First-principles data

According to r2SCAN meta-GGA, Ti7WN8 (Fm-3m) has an E_form of -1.71 eV per atom. At the r2SCAN meta-GGA level, MgRhSn3 (C2/m) shows a L* of 81, a CIELAB a* (+ red, − green) of 1, a CIELAB b* of 0.00 and a chroma in the CIE L*a*b* colour space of 1. At the r²SCAN+rVV10 level, CaAu2GeSe4 (I222) shows a bandgap pressure coefficient α_P of -189 meV/GPa, a calculated V(dE_g/dV) of 4.99 eV, a calculated slope of the minimum direct gap vs. ln(V/V_0) of 4.96 eV and a bulk modulus under hydrostatic loading of 26.4 GPa. According to r2SCAN meta-GGA, orthorhombic Zn₆AuTi₅ (Immm) has a 3d-projected electron count per Ti site in the occupied bands of 3.2, a mean energy of the filled titanium 3d states measured from the Fermi level of -1.44 eV, a 5d-projected electron count per Au site in the occupied bands of 9.7, a mean energy of the filled gold 5d states measured from the Fermi level of -5.19 eV, a 3d-projected electron count per Zn site in the occupied bands of 9.9 and a mean energy of the filled zinc 3d states measured from the Fermi level of -7.38 eV. At the r2SCAN meta-GGA level, monoclinic WK₂O₄ (C2/m) shows a C44 of 3.7 GPa, a C55 of 9.3 GPa, a C66 of 5.6 GPa, a C15 of 1.1 GPa, a C25 of 3.1 GPa and a C35 of 2.7 GPa. At the r²SCAN+rVV10 level, monoclinic ThAu₂K₂Se₄ (C2/m) shows an absolute value of the nuclear quadrupole coupling constant of thorium of 1186 MHz and a highest nuclear quadrupole resonance frequency of thorium of 330 MHz. At the r2SCAN meta-GGA level, orthorhombic Ga₂NiCo₂ (Cmcm) (remark: metallic, and in good metals electrons carry most of the heat) shows a B/G ratio of 2.36, a longitudinal sound velocity of 5.56 km s⁻¹, a transverse sound velocity of 2.89 km s⁻¹, a Debye sound velocity v_D of 3.24 km s⁻¹, a T_Debye of 425 K and a minimum lattice thermal conductivity of 1.2 W/m-K. At the r2SCAN meta-GGA level, type-II clathrate Ge shows a B/G ratio of 1.43, a longitudinal sound velocity of 5.09 km s⁻¹, a transverse sound velocity of 3.06 km s⁻¹, a Debye sound velocity v_D of 3.39 km s⁻¹, a T_Debye of 340 K and a minimum lattice thermal conductivity of 0.71 W/m-K. In the lab, Ge (cubic, Fd-3m) shows a longitudinal speed of sound of 5.295 km/s (0 K) and a transverse speed of sound of 3.207 km/s (0 K). In the lab, Ge (diamond, Fd-3m) shows a Debye temperature of 360 K (mean value). At the r2SCAN meta-GGA level, orthorhombic AuCa (Cmcm) shows a L* of 73, a CIELAB a* (+ red, − green) of 14, a CIELAB b* of 6 and a chroma in the CIE L*a*b* colour space of 15. At the r2SCAN meta-GGA level, orthorhombic Al₃Pd₂Ca (Cmcm) shows a mean Bader basin volume V_Bader of Ca of 15.0 Å³, a mean Bader basin volume V_Bader of Pd of 28.5 Å³ and a mean Bader basin volume V_Bader of Al of 12.9 Å³. According to r²SCAN+U, Na9U3Si4O20F2 (P2/m) has a C11 of 144 GPa, a C12 of 70.1 GPa, a C13 of 26.4 GPa, a C22 of 151 GPa, a C23 of 29.4 GPa and a C33 of 111 GPa. According to r2SCAN meta-GGA, BaMgF6 (C2/m) has an electron effective mass of 6.10 m_0.